Relaxed structures from a DFT study of an adatom of Fe on free-standing monolayer h-BN

They can include metastable forms and reference structures, such as a clean host or a free molecule. Learned potentials proposed many of the starting structures, and made any amorphous part.

A slab (B81FeN81, net moment 4 μB), relaxed in r2SCAN+rVV10:
163
Lattice="22.4948 0 0 -11.2474 19.4811 0 0 0 16" pbc="T T F"
B 5 0.007 6.805
B 7.495 0.005 6.792
B 9.994 0.005 6.789
B 12.492 0.004 6.791
B 14.991 0.004 6.796
B 17.49 0.005 6.805
B 19.986 0.005 6.829
N 2.496 1.449 6.811
N 4.995 1.448 6.79
N 7.494 1.448 6.784
N 9.993 1.447 6.785
N 12.492 1.447 6.789
N 14.991 1.447 6.797
N 17.491 1.447 6.81
N 19.99 1.448 6.833
B 1.243 2.172 6.829
B 3.748 2.172 6.792
B 6.246 2.17 6.783
B 8.744 2.169 6.782
B 11.243 2.169 6.786
B 13.742 2.169 6.793
B 16.241 2.169 6.804
B 18.739 2.169 6.82
B 21.237 2.172 6.835
N -1.255 3.613 6.816
N 1.245 3.612 6.808
N 3.745 3.613 6.783
N 6.244 3.612 6.776
N 8.744 3.612 6.778
N 11.243 3.612 6.784
N 13.742 3.612 6.792
N 16.241 3.612 6.803
N 18.74 3.612 6.814
B -0.006 4.334 6.81
B 2.495 4.334 6.793
B 4.995 4.335 6.778
B 7.494 4.334 6.776
B 9.993 4.334 6.78
B 12.492 4.333 6.788
B 14.991 4.333 6.797
B 17.491 4.334 6.807
B 19.989 4.334 6.813
N -2.505 5.777 6.806
N -0.005 5.776 6.801
N 2.495 5.776 6.787
N 4.994 5.777 6.775
N 7.494 5.777 6.773
N 9.993 5.776 6.778
N 12.492 5.776 6.786
N 14.992 5.776 6.796
N 17.491 5.777 6.804
B -1.255 6.498 6.802
B 1.245 6.498 6.793
B 3.744 6.498 6.78
B 6.244 6.498 6.774
B 8.744 6.498 6.775
B 11.243 6.498 6.782
B 13.742 6.498 6.791
B 16.241 6.498 6.8
B 18.74 6.498 6.804
N -3.754 7.941 6.802
N -1.255 7.941 6.799
N 1.245 7.941 6.79
N 3.744 7.941 6.779
N 6.244 7.941 6.773
N 8.743 7.941 6.774
N 11.243 7.941 6.781
N 13.742 7.941 6.79
N 16.241 7.941 6.798
B -2.505 8.663 6.8
B -0.005 8.662 6.794
B 2.494 8.662 6.784
B 4.994 8.663 6.776
B 7.493 8.662 6.774
B 9.993 8.662 6.778
B 12.492 8.662 6.786
B 14.992 8.662 6.795
B 17.491 8.662 6.801
N -5.004 10.105 6.801
N -2.504 10.106 6.799
N -0.005 10.105 6.793
N 2.494 10.105 6.784
N 4.994 10.105 6.776
N 7.493 10.105 6.774
N 9.993 10.105 6.778
N 12.492 10.105 6.787
N 14.992 10.105 6.796
B -3.754 10.827 6.802
B -1.255 10.827 6.797
B 1.245 10.827 6.789
B 3.744 10.827 6.781
B 6.244 10.827 6.776
B 8.743 10.826 6.776
B 11.242 10.826 6.783
B 13.742 10.826 6.794
B 16.241 10.826 6.801
N -6.253 12.27 6.804
N -3.754 12.27 6.803
N -1.255 12.27 6.797
N 1.245 12.27 6.789
N 3.744 12.27 6.782
N 6.244 12.27 6.777
N 8.743 12.27 6.777
N 11.242 12.269 6.786
N 13.742 12.269 6.798
B -5.004 12.991 6.806
B -2.504 12.992 6.801
B -0.005 12.992 6.794
B 2.494 12.992 6.786
B 4.994 12.992 6.781
B 7.493 12.991 6.779
B 9.992 12.99 6.783
B 12.492 12.989 6.796
B 14.992 12.99 6.805
N -7.503 14.434 6.812
N -5.004 14.435 6.81
N -2.505 14.435 6.802
N -0.005 14.435 6.794
N 2.494 14.435 6.787
N 4.994 14.435 6.784
N 7.493 14.435 6.783
N 9.992 14.434 6.787
N 12.492 14.433 6.805
B -6.253 15.155 6.817
B -3.754 15.156 6.807
B -1.255 15.156 6.798
B 1.245 15.156 6.791
B 3.744 15.156 6.787
B 6.243 15.156 6.786
B 8.742 15.155 6.791
B 11.241 15.152 6.802
B 13.742 15.15 6.82
N -8.752 16.597 6.841
N -6.254 16.6 6.822
N -3.754 16.6 6.805
N -1.255 16.599 6.796
N 1.245 16.599 6.791
N 3.744 16.599 6.789
N 6.243 16.599 6.792
N 8.743 16.599 6.802
N 11.241 16.597 6.819
B -7.501 17.319 6.837
B -5.003 17.321 6.811
B -2.504 17.321 6.798
B -0.005 17.321 6.793
B 2.494 17.321 6.791
B 4.993 17.321 6.793
B 7.492 17.321 6.802
B 9.989 17.32 6.827
N -7.501 18.765 6.827
N -5.003 18.764 6.8
N -2.504 18.764 6.792
N -0.005 18.764 6.79
N 2.494 18.764 6.792
N 4.993 18.764 6.797
N 7.492 18.764 6.808
N 9.989 18.763 6.847
B 2.512 0.015 6.862
B 22.472 0.014 6.929
N -0.006 1.45 6.853
B 12.491 17.3 6.884
N -9.997 18.763 6.989
Fe -10.043 18.809 9.227

A slab (B81FeN81, net moment 4 μB), relaxed in rev-vdW-DF2:
163
Lattice="22.5838 0 0 -11.2919 19.5581 0 0 0 16" pbc="T T F"
B 5.023 0.001 6.827
B 7.529 0.001 6.81
B 10.038 0 6.803
B 12.547 0 6.802
B 15.055 0 6.803
B 17.564 0.001 6.81
B 20.07 0.002 6.826
N 5.019 1.449 6.823
N 7.529 1.449 6.809
N 10.038 1.449 6.802
N 12.547 1.449 6.8
N 15.056 1.449 6.802
N 17.565 1.449 6.808
N 20.074 1.449 6.821
N -0.001 1.452 6.829
N 2.51 1.453 6.831
B -1.257 2.176 6.814
B 1.255 2.177 6.82
B 3.766 2.176 6.816
B 6.274 2.174 6.812
B 8.783 2.173 6.803
B 11.292 2.173 6.8
B 13.801 2.173 6.799
B 16.31 2.173 6.803
B 18.819 2.174 6.81
N -1.255 3.623 6.797
N 1.255 3.623 6.797
N 3.765 3.623 6.798
N 6.274 3.622 6.801
N 8.783 3.622 6.798
N 11.292 3.622 6.796
N 13.801 3.622 6.796
N 16.31 3.622 6.798
N 18.819 3.622 6.8
B -2.51 4.347 6.794
B 0 4.347 6.793
B 2.51 4.347 6.793
B 5.019 4.347 6.796
B 7.528 4.347 6.796
B 10.037 4.346 6.795
B 12.547 4.346 6.794
B 15.056 4.346 6.794
B 17.565 4.347 6.795
N -2.51 5.796 6.787
N 0 5.796 6.785
N 2.509 5.796 6.785
N 5.019 5.796 6.788
N 7.528 5.795 6.79
N 10.037 5.795 6.79
N 12.547 5.795 6.789
N 15.056 5.795 6.789
N 17.565 5.795 6.789
B -3.764 6.52 6.786
B -1.255 6.52 6.784
B 1.255 6.52 6.783
B 3.764 6.52 6.785
B 6.274 6.52 6.787
B 8.783 6.519 6.788
B 11.292 6.519 6.788
B 13.801 6.519 6.787
B 16.31 6.519 6.787
N -3.764 7.968 6.783
N -1.255 7.968 6.781
N 1.255 7.969 6.781
N 3.764 7.969 6.782
N 6.273 7.968 6.784
N 8.783 7.968 6.784
N 11.292 7.968 6.783
N 13.801 7.968 6.783
N 16.311 7.968 6.783
B -5.019 8.692 6.782
B -2.509 8.693 6.782
B 0 8.693 6.782
B 2.509 8.693 6.782
B 5.019 8.693 6.783
B 7.528 8.692 6.784
B 10.037 8.692 6.783
B 12.547 8.692 6.782
B 15.056 8.692 6.782
N -5.019 10.141 6.781
N -2.509 10.141 6.783
N 0 10.142 6.783
N 2.509 10.142 6.784
N 5.019 10.141 6.784
N 7.528 10.141 6.783
N 10.037 10.141 6.781
N 12.547 10.14 6.779
N 15.056 10.141 6.78
B -6.273 10.865 6.781
B -3.764 10.865 6.783
B -1.255 10.866 6.785
B 1.255 10.866 6.785
B 3.764 10.866 6.786
B 6.273 10.865 6.785
B 8.782 10.865 6.782
B 11.292 10.864 6.779
B 13.801 10.864 6.779
N -6.273 12.314 6.782
N -3.764 12.314 6.786
N -1.255 12.315 6.788
N 1.255 12.315 6.789
N 3.764 12.315 6.789
N 6.273 12.314 6.787
N 8.782 12.314 6.783
N 11.292 12.313 6.779
N 13.801 12.313 6.778
B -7.527 13.037 6.782
B -5.018 13.038 6.786
B -2.509 13.039 6.789
B 0 13.039 6.79
B 2.509 13.039 6.791
B 5.019 13.039 6.79
B 7.528 13.038 6.788
B 10.037 13.037 6.783
B 12.547 13.036 6.78
N -7.528 14.486 6.786
N -5.019 14.487 6.792
N -2.509 14.488 6.794
N 0 14.488 6.794
N 2.509 14.488 6.795
N 5.019 14.488 6.795
N 7.528 14.487 6.793
N 10.037 14.486 6.788
N 12.547 14.486 6.782
B -8.782 15.206 6.79
B -6.273 15.211 6.795
B -3.764 15.212 6.797
B -1.255 15.212 6.796
B 1.255 15.212 6.797
B 3.764 15.212 6.797
B 6.273 15.212 6.798
B 8.782 15.211 6.796
B 11.291 15.206 6.791
N -8.782 16.658 6.804
N -6.273 16.66 6.807
N -3.764 16.661 6.803
N -1.255 16.661 6.8
N 1.255 16.661 6.799
N 3.764 16.661 6.801
N 6.273 16.661 6.804
N 8.782 16.66 6.808
N 11.291 16.658 6.805
B -7.524 17.385 6.822
B -5.017 17.385 6.809
B -2.509 17.385 6.803
B 0 17.385 6.801
B 2.509 17.385 6.801
B 5.018 17.385 6.804
B 7.527 17.385 6.811
B 10.034 17.385 6.822
B 12.546 17.366 6.826
N -7.524 18.833 6.843
N -5.017 18.834 6.814
N -2.509 18.834 6.805
N 0 18.834 6.802
N 2.509 18.834 6.802
N 5.018 18.834 6.806
N 7.527 18.834 6.814
N 10.034 18.833 6.842
B 2.523 0.009 6.901
B 22.57 0.009 6.895
N -10.038 18.827 6.935
Fe -10.01 18.838 9.222

A slab (B81FeN81, charge -1, net moment 3 μB), relaxed in rev-vdW-DF2:
163
Lattice="22.5838 0 0 -11.2919 19.5581 0 0 0 16" pbc="T T F"
B 7.525 -0.002 6.663
B 10.036 -0.001 6.657
B 12.547 -0.001 6.656
B 15.058 -0.002 6.661
N 5.019 1.448 6.69
N 7.528 1.448 6.666
N 10.037 1.448 6.658
N 12.547 1.448 6.657
N 15.056 1.448 6.663
N 17.565 1.448 6.689
B 3.754 2.167 6.715
B 6.267 2.17 6.678
B 8.78 2.171 6.662
B 11.292 2.172 6.658
B 13.804 2.171 6.66
B 16.317 2.17 6.676
B 18.83 2.167 6.717
N -1.255 3.627 6.696
N 1.255 3.627 6.695
N 3.763 3.623 6.693
N 6.273 3.622 6.675
N 8.782 3.621 6.663
N 11.292 3.621 6.658
N 13.802 3.621 6.66
N 16.311 3.621 6.673
N 18.821 3.622 6.694
B -2.504 4.343 6.687
B 0 4.343 6.691
B 2.505 4.343 6.687
B 5.013 4.343 6.68
B 7.524 4.344 6.668
B 10.036 4.345 6.66
B 12.548 4.345 6.658
B 15.06 4.344 6.665
B 17.571 4.342 6.678
N -2.509 5.798 6.668
N 0 5.799 6.67
N 2.509 5.798 6.67
N 5.018 5.796 6.669
N 7.527 5.795 6.663
N 10.037 5.795 6.658
N 12.547 5.795 6.657
N 15.057 5.795 6.659
N 17.566 5.795 6.665
B -3.761 6.518 6.664
B -1.253 6.518 6.666
B 1.254 6.518 6.667
B 3.761 6.518 6.667
B 6.27 6.518 6.664
B 8.781 6.519 6.66
B 11.292 6.519 6.657
B 13.803 6.519 6.657
B 16.313 6.518 6.66
N -3.764 7.969 6.657
N -1.255 7.971 6.659
N 1.255 7.971 6.66
N 3.764 7.97 6.661
N 6.273 7.969 6.66
N 8.782 7.968 6.658
N 11.292 7.968 6.656
N 13.802 7.968 6.654
N 16.311 7.968 6.654
B -5.017 8.692 6.655
B -2.508 8.692 6.657
B 0 8.692 6.659
B 2.508 8.692 6.66
B 5.017 8.692 6.66
B 7.527 8.693 6.659
B 10.037 8.694 6.658
B 12.547 8.694 6.656
B 15.057 8.693 6.654
N -5.018 10.142 6.652
N -2.509 10.142 6.654
N 0 10.143 6.657
N 2.509 10.142 6.658
N 5.018 10.142 6.657
N 7.527 10.142 6.657
N 10.037 10.142 6.66
N 12.547 10.142 6.658
N 15.056 10.142 6.653
B -6.273 10.867 6.653
B -3.763 10.866 6.653
B -1.254 10.866 6.656
B 1.254 10.866 6.658
B 3.763 10.866 6.658
B 6.273 10.867 6.658
B 8.782 10.869 6.66
B 11.292 10.87 6.664
B 13.801 10.869 6.658
N -6.272 12.314 6.653
N -3.763 12.314 6.652
N -1.254 12.315 6.655
N 1.254 12.315 6.657
N 3.763 12.314 6.656
N 6.272 12.314 6.656
N 8.782 12.315 6.663
N 11.292 12.315 6.672
N 13.802 12.315 6.662
B -7.528 13.042 6.66
B -5.018 13.04 6.653
B -2.509 13.039 6.654
B 0 13.039 6.656
B 2.509 13.039 6.656
B 5.018 13.04 6.656
B 7.528 13.042 6.661
B 10.037 13.046 6.676
B 12.546 13.046 6.676
N -7.526 14.486 6.663
N -5.016 14.486 6.653
N -2.508 14.487 6.654
N 0 14.487 6.655
N 2.508 14.487 6.654
N 5.016 14.486 6.653
N 7.525 14.486 6.662
N 10.036 14.488 6.69
N 12.547 14.488 6.692
B -8.783 15.218 6.683
B -6.274 15.214 6.66
B -3.764 15.212 6.654
B -1.255 15.212 6.655
B 1.255 15.212 6.655
B 3.764 15.212 6.654
B 6.274 15.213 6.658
B 8.783 15.218 6.68
B 11.292 15.224 6.718
N -8.778 16.658 6.691
N -6.27 16.659 6.663
N -3.762 16.659 6.655
N -1.254 16.66 6.655
N 1.254 16.66 6.654
N 3.762 16.659 6.653
N 6.269 16.658 6.659
N 8.778 16.658 6.685
B -7.53 17.387 6.684
B -5.02 17.385 6.661
B -2.51 17.384 6.656
B 0 17.384 6.655
B 2.51 17.384 6.655
B 5.02 17.384 6.658
B 7.53 17.386 6.678
N -7.524 18.831 6.689
N -5.016 18.832 6.664
N -2.508 18.833 6.657
N 0 18.833 6.655
N 2.508 18.833 6.655
N 5.016 18.832 6.661
N 7.523 18.831 6.684
B -6.278 19.556 6.682
B 6.278 19.556 6.679
N 2.51 1.449 6.753
N 20.074 1.449 6.758
N 0 1.464 6.812
B -1.244 2.169 6.759
B 1.244 2.168 6.757
N 11.292 16.661 6.76
B -10.035 17.397 6.757
B 10.035 17.396 6.752
N -10.024 18.827 6.811
N 10.024 18.826 6.807
B -8.792 19.551 6.753
B 8.791 19.551 6.75
B 0 0 7.113
Fe 0.019 0.031 9.348
